First-principles data

Formula; Symmetry; Case; Theory; Remark; Result
ScLiSn; F-43m; -; MS2; -; D(E) averaged from about 0.4 eV below to about 0.4 eV above EF 0.196 states/eV per atom
TaPtS2Se2; P-3m1; neutral O interstitial, 24-atom cell; PBE; -; D(E) averaged from about 0.4 eV below to about 0.4 eV above EF 0.290 states/eV per atom
fcc Ag; -; Cu at a substitutional site, 1 in 27; PW91; doubtful; D(E) averaged from about 0.4 eV below to about 0.4 eV above EF 0.269 states/eV per atom
Ta2NbN3; P-6; neutral Nb monovacancy, 36-atom cell; PBE; -; D(E) averaged from about 0.4 eV below to about 0.4 eV above EF 0.199 states/eV per atom
D03 Mg3La; -; -; LDA; -; D(E) averaged from about 0.4 eV below to about 0.4 eV above EF 0.511 states/eV per atom
Hf2ZrCN2; P3m1; B substituting for C, 1 in 4; PBEsol; -; D(E) averaged from about 0.4 eV below to about 0.4 eV above EF 0.266 states/eV per atom
PtSe; P42/mmc; -; r²SCAN; -; D(E) averaged from about 0.4 eV below to about 0.4 eV above EF 0.160 states/eV per atom
HfTa2ZrSi4; Pmm2; -; r²SCAN; -; D(E) averaged from about 0.4 eV below to about 0.4 eV above EF 0.436 states/eV per atom
YTiSi; P4/nmm; -; PBEsol; -; D(E) averaged from about 0.4 eV below to about 0.4 eV above EF 1.076 states/eV per atom
eta-AuSn4; Ccce; -; PBE; -; D(E) averaged from about 0.4 eV below to about 0.4 eV above EF 0.429 states/eV per atom
NbC; F-43m; -; PBE; -; D(E) averaged from about 0.4 eV below to about 0.4 eV above EF 0.503 states/eV per atom
Nb3AlC2; P63/mmc; -; r2SCAN+D3(BJ); -; D(E) averaged from about 0.4 eV below to about 0.4 eV above EF 0.253 states/eV per atom
RhCo; P-6m2; -; r²SCAN; -; "D(E) averaged from about 0.4 eV below to about 0.4 eV above EF 0.818 states/eV per atom; spin polarization near the Fermi level -41.40 %; largest atomic spin magnetic moment 2.156 μB"
WP; P-6m2; -; r²SCAN; -; D(E) averaged from about 0.4 eV below to about 0.4 eV above EF 0.358 states/eV per atom
SnGe; P-3m1; P substituting for Ge (next to 1 Ge and 3 Sn), 25% P; PBEsol; -; D(E) averaged from about 0.4 eV below to about 0.4 eV above EF 0.204 states/eV per atom
rock-salt TaC; Fm-3m; -; RPBE; doubtful; D(E) averaged from about 0.4 eV below to about 0.4 eV above EF 0.300 states/eV per atom
LiCuZr4S8; I-4m2; neutral S monovacancy (next to 1 Cu and 3 Zr), 28-atom cell; r²SCAN; doubtful: the average over energy may be far from the value at the Fermi level itself, and can even change the other way; D(E) averaged from about 0.4 eV below to about 0.4 eV above EF 0.426 states/eV per atom
Mo2CuAl5; P4/mmm; neutral Cu-on-Mo antisite (next to 12 Al), 32-atom cell; PW91; -; D(E) averaged from about 0.4 eV below to about 0.4 eV above EF 0.227 states/eV per atom
Pt4GeSi3; Pmc21; -; PBE; -; D(E) averaged from about 0.4 eV below to about 0.4 eV above EF 0.264 states/eV per atom
Ge2SbGaTe5; P3m1; Zn substituting for Ga, 1 in 4; rev-vdW-DF2; -; D(E) averaged from about 0.4 eV below to about 0.4 eV above EF 0.341 states/eV per atom
LaCu2; P6/mmm; -; PBE; -; D(E) averaged from about 0.4 eV below to about 0.4 eV above EF 0.649 states/eV per atom
WMoAl10; P312; -; r²SCAN; -; D(E) averaged from about 0.4 eV below to about 0.4 eV above EF 0.185 states/eV per atom
PtPdSi2; Pmn21; (100)-oriented surface, 7.1 Å film; PBEsol; -; D(E) averaged from about 0.4 eV below to about 0.4 eV above EF 0.411 states/eV per atom
CsCl-type CoFe; -; -; PBE; doubtful; "D(E) averaged from about 0.4 eV below to about 0.4 eV above EF 0.693 states/eV per atom; spin polarization near the Fermi level -56.19 %"
B2 ScAg; -; -; PBEsol; -; D(E) averaged from about 0.4 eV below to about 0.4 eV above EF 0.950 states/eV per atom
Pb2GeSn; Pmm2; -; PBEsol; -; D(E) averaged from about 0.4 eV below to about 0.4 eV above EF 0.233 states/eV per atom
Ti8N5; P-4m2; neutral N monovacancy (site 3 of 4), 26-atom cell; r²SCAN; -; D(E) averaged from about 0.4 eV below to about 0.4 eV above EF 0.595 states/eV per atom
SnGeC2; P21/m; -; PBE; -; "D(E) averaged from about 0.4 eV below to about 0.4 eV above EF 0.072 states/eV per atom; excess enthalpy over a mechanical mixture of R-3m GeC and R-3m SnC 32.62 meV/atom"
LiMgAg2; P4/mmm; -; r²SCAN; -; "D(E) averaged from about 0.4 eV below to about 0.4 eV above EF 0.326 states/eV per atom; highest Γ-point phonon frequency of the simulation cell 327.8 cm^-1"
Ge2PbC3; P3m1; Al substituting for Pb, 1 in 4; PBEsol; -; D(E) averaged from about 0.4 eV below to about 0.4 eV above EF 0.211 states/eV per atom
Pd2Al; Pnma; -; PBE; -; D(E) averaged from about 0.4 eV below to about 0.4 eV above EF 0.376 states/eV per atom
HfZr2N3; P-3m1; neutral Hf vacancy, 24-atom cell; LAK; doubtful; D(E) averaged from about 0.4 eV below to about 0.4 eV above EF 0.240 states/eV per atom